First-principles data

PET-OMat-S (machine-learned potential) predicts that Ca2PtNi3 (R-3m) has a shear modulus (Hill average) of 47.88 GPa, a Young's modulus (Hill average) of 124.3 GPa, an elastic constant C11 of 164.2 GPa, an elastic constant C12 of 68.08 GPa, an elastic constant C13 of 68.68 GPa and an elastic constant C33 of 182.5 GPa.